Simulation summary

Mn substituting for Au in Rb2AuBi in Cmcm (1 in 8) was studied in HSE06, where its unit cell dimension a equals 11.26 angstrom, its unit cell dimension b equals 8.228 angstrom, its cell length c equals 6.983 angstrom, its mean dopant-site bond length (CN = 2) equals 2.741 angstrom and its relative variation of the volume per atom equals -0.057 %.